DFT results

Within HSEsol, FrNbF6 (R-3) is found to have a computed minimum direct band gap of 7.588 eV.
Ga substituting for Ge in Ag2HgGeSSe3 (Cm) (1 in 4) was studied in PET-MAD-S 1.6 (machine-learned potential), where its substitutional energy equals -0.7 eV.
Within vdW-DF-cx, a (11-20)-oriented surface of indium bismuth telluride (InBiTe2) (R-3m, No. 166) (t_film = 9.0 Å) is found to have an ionization potential of 4.3 eV.
K substituting for Ti in Ti2Rh (I4/mmm) (1 in 18) was studied in r2SCAN+SOC, where its near-Fermi-level density of states (DOS, window half-width ≈ 0.4 eV) equals 0.743 states/eV per atom.
Co_Ir in HfFeIrGa intermetallic (F-43m, No. 216) (1 out of 8) was studied in HSE06 hybrid DFT, where its computed largest Eg near the Fermi energy equals 0.909 eV and its computed E_LUMO − E_HOMO equals 0.909 eV.
A (100)-oriented surface of magnesium zinc oxide (Mg3ZnO4) (Imm2, No. 44) (t_film = 7.0 Å) was studied in HSE06 hybrid DFT, where its computed minimum direct band gap equals 3.842 eV.
A (110)-oriented surface of IrCoPtAl intermetallic (P4mm, No. 99) (t_film = 3.9 Å) was studied in SCAN+rVV10 (remark: doubtful: it includes the strain energy of another functional's geometry), where its specific surface energy equals 2.4 J m⁻².
Within DFT (PBEsol), Pb substituting for In (site 5 of 7) in In7P6Sb (Cm) (1 in 21) is found to have a computed E_LUMO − E_HOMO of 0.000 eV.
Within HISS+SOC, a (11-20)-oriented surface of tantalum zinc gallium carbide (Ta4ZnGaC2) (P-6m2, No. 187) (t_film = 7.7 Å) is found to have a work function Φ of 3.8 eV.
Ga_Ta (site 2 of 2) in 4Hb-tantalum(IV) selenide (1 out of 12) was studied in rVV10, where its substitutional energy equals 2.8 eV.
the Ag2CdSiSSe3(010) surface (Cm, No. 8) (t_film = 8.2 Å) was studied in DFT (PBEsol), where its specific surface energy equals 0.4 J m⁻².
The (010) surface of Mg8Ag2In (Imm2) (14.2 Å film) was studied in WC (remark: doubtful), where its near-Fermi-level density of states (DOS, window half-width ≈ 0.2 eV) equals 0.465 states/eV per atom.
Within HISS, the (101) surface of Pd5Ni (P4/mmm) (7.9 Å film) is found to have a net magnetization of 0.6 μB/atom.
Within mTASK, Pt_Sc in wolframite-type scandium orthotantalate (dopant: Pt, 25%) is found to have a total spin magnetic moment of the cell of 1 Bohr magnetons and a maximum spin magnetic moment on a single atom of 0.634 Bohr magnetons.
Within r2SCAN meta-GGA, Cr substituting for Mo (15-fold site) in Mo4Ni3 (Cmmm) (1 in 16) (remark: doubtful: the cells may be in different spin or electronic states, so their differences needn't come from the stated change) is found to have a near-Fermi-level density of states (DOS, window half-width ≈ 0.4 eV) of 0.938 states/eV per atom.
Within BEEF-vdW, NbV3Cu8 intermetallic (C2/m, No. 12) is found to have an enthalpy of formation of 0.2 eV atom⁻¹.
A (110)-oriented surface of Sr2Sn2Bi intermetallic (Cmmm, No. 65) (t_film = 13.1 Å) was studied in HSE06 hybrid DFT, where its work function Φ equals 3.2 eV.
Within optB88-vdW, V_As^{0} (next to 6 Hf) in HfZrSbAs (P-3m1, No. 164) (32-atom supercell, referenced to the pure elements) (remark: doubtful: it includes the strain energy of another functional's geometry) is found to have a formation energy E_f of 4.2 eV.
Within r2SCAN meta-GGA, a neutral As-on-Sb antisite in In4PAsSb2 (I-42m) (32-atom cell, from the pure elements) is found to have a formation energy E_f of -0.4 eV.
A (100)-oriented surface of scandium niobium boride (ScNb2B4) (Immm, No. 71) (t_film = 7.8 Å) was studied in HSE06 hybrid DFT, where its near-Fermi-level density of states (DOS, window half-width ≈ 0.2 eV) equals 0.363 states/eV per atom.
Bi_Sn (site 3 of 3) in Ca2AgZn3Sn4 intermetallic (C222, No. 21) (1 out of 12) was studied in r2SCAN meta-GGA, where its near-Fermi-level density of states (DOS, window half-width ≈ 0.4 eV) equals 0.219 states/eV per atom.
Pt4NiAlCo4 intermetallic (Cmmm, No. 65) was studied in EAM (force field), where its average volume per atom equals 13 A^3/atom.
Within r2SCAN meta-GGA, V_La^{0} (site 1 of 2) in lanthanum zinc oxide (La3ZnO6) (Cmc21, No. 36) (40-atom supercell, referenced to the pure elements) (remark: doubtful: a reported test of magnetic order or of stability may not show what is said of it) is found to have a formation energy E_f of 13.7 eV.
V_Ga^{0} (site 7 of 8) in a sheet of Ga4Te2SeS (supercell size: 32 atoms) was studied in DFT (PBEsol) (remark: doubtful), where its work function Φ equals 5.4 eV.